Simulation summary

trigonal O$_6$RhSrTe [P312, #149], (10-11) slab, terminated by 2 O, with Rh beneath and, on the other side, O-terminated, with O and Te beneath / DFT (r2SCAN) / averaged surface energy E$_{surf}$ 0.88 J/m2 / mean tensile surface stress averaged over in-plane directions 0.1 N/m
monoclinic Au$_2$Ba$_8$NiPd [P2/m, #10], (001) slab, terminated by half a plane of Ba, with 2 Ba and NiPd beneath and, on the other side, terminated by half a plane of Ba, with 2 Au beneath / DFT (r2SCAN) / averaged surface energy E$_{surf}$ 0.49 J/m2 / mean tensile surface stress averaged over in-plane directions 0.2 N/m
cubic perovskite BaMoO$_3$ [Pm-3m, #221], (100) slab, BaO-terminated, with MoO$_2$ beneath and, on the other side, MoO$_2$-terminated, with BaO beneath / DFT (r2SCAN) / averaged surface energy E$_{surf}$ 1.28 J/m2 / mean tensile surface stress averaged over in-plane directions 3.1 N/m
Ni2TiAl [Fm-3m], (100) surface, ending in 2 Ni over TiAl and, on the other side, ending in TiAl over 2 Ni / DFT (r2SCAN) / averaged surface energy E$_{surf}$ 2.55 J/m2 / mean tensile surface stress averaged over in-plane directions 3.0 N/m
Zr2Pd2GaBi [I-42d], (001) surface, ending in 2 Pd over Zr and, on the other side, ending in Zr over GaBi / DFT (r2SCAN) / averaged surface energy E$_{surf}$ 1.66 J/m2 / mean tensile surface stress averaged over in-plane directions 2.3 N/m
hexagonal Ge$_3$Nd$_2$Zn$_6$ [P-62m, #189], (11-21) slab, terminated by half a plane of Zn, with Ge beneath and, on the other side, terminated by half a plane of Zn, with 4 Zn beneath / DFT (r2SCAN) / averaged surface energy E$_{surf}$ 1.09 J/m2 / mean tensile surface stress averaged over in-plane directions 1.2 N/m
hexagonal AlCoLa$_3$S$_7$ [P6$_3$, #173], (10-10) slab, terminated by half a plane of Co, with S beneath / DFT (r2SCAN) / averaged surface energy E$_{surf}$ 0.67 J/m2 / E − E$_{VBM}$ of occupied surface states 0.32 eV / mean tensile surface stress averaged over in-plane directions -0.2 N/m
cubic MoO$_3$Sr [Pm-3m, #221], (111) slab, SrO$_3$-terminated, with Mo beneath and, on the other side, Mo-terminated, with SrO$_3$ beneath / DFT (r2SCAN) / averaged surface energy E$_{surf}$ 1.79 J/m2 / mean tensile surface stress averaged over in-plane directions 0.3 N/m
monoclinic Ba$_4$C$_4$F$_2$MgN$_8$ [P2$_1$/c, #14], (001) slab, N-terminated, with C, BaN (out of BaN$_2$) and BaN$_2$ beneath and, on the other side, terminated by N (out of BaN$_2$), with C, BaN and MgF$_2$ beneath / DFT (r2SCAN) / averaged surface energy E$_{surf}$ 0.70 J/m2 / E − E$_{VBM}$ of occupied surface states 0.50 eV / onset of empty surface states below the bulk CB edge 0.30 eV / mean tensile surface stress averaged over in-plane directions 0.2 N/m
La4As3 [I-43d], (211) surface, ending in half a plane of La over La and As / r2SCAN+rVV10 / averaged surface energy E$_{surf}$ 1.13 J/m2 / mean tensile surface stress averaged over in-plane directions 0.7 N/m
Ba2InIrO6 [C2/m], (20-1) surface, ending in In over Ba and, on the other side, ending in Ba over O / DFT (r2SCAN) / averaged surface energy E$_{surf}$ 0.88 J/m2 / mean tensile surface stress averaged over in-plane directions 0.7 N/m
Sn3GeTe4 [P4/mmm], (001) surface, ending in GeTe over SnTe and, on the other side, ending in SnTe over SnTe and SnTe / r2SCAN+rVV10 / averaged surface energy E$_{surf}$ 0.36 J/m2 / mean tensile surface stress averaged over in-plane directions -0.3 N/m